TiTaW (P3m1), (11-20) surface, 4.5 Å film
functional: vdW-DF
work function: 4.09 eV

TiMoCu(100) slab (P4/nmm), t$_{film}$ = 6.2 Å
functional: LDA
work function: 4.04 eV

La$_{3}$Au$_{4}$Sn$_{2}$(010) slab (C2/m), t$_{film}$ = 7.0 Å
functional: r2SCAN
work function: 3.68 eV

HfSeTe (F-43m), (110) surface, 11.0 Å film
functional: PBEsol
work function: 5.10 eV

Co$_{2}$AlSi, thin (110)-oriented layer, ≈8-Å-thick layer, indices in the ordered crystal's lattice basis
functional: HISS
remark: doubtful: the cells may be in different spin or electronic states, so their differences needn't come from the stated change
work function: 5.18 eV

SrCu$_{2}$As$_{2}$(100) slab (P4/nmm), t$_{film}$ = 8.5 Å
functional: r2SCAN
work function: 4.11 eV

SiC(010) slab (Amm2), t$_{film}$ = 9.4 Å
functional: PBEsol
work function: 4.50 eV
experiment: SiC (4H, P63mc): work function = 4.5 eV

full-Heusler TiRu$_{2}$Si(110) slab, t$_{film}$ = 14.7 Å
functional: r2SCAN
work function: 4.33 eV

Zr$_{4}$CoPd(101) slab (P4/mcc), t$_{film}$ = 8.2 Å
functional: r2SCAN+rVV10
work function: 3.60 eV

YGe3 (Cmcm), (100) surface, 6.0 Å film
functional: r2SCAN
work function: 4.23 eV

La4Sc (I4/mmm), (110) surface, 5.1 Å film
functional: r2SCAN
work function: 2.75 eV

HfTi$_{6}$Sn$_{4}$(10$\bar{1}$1) slab (R$\bar{3}$m), t$_{film}$ = 14.3 Å
functional: PBEsol
work function: 3.88 eV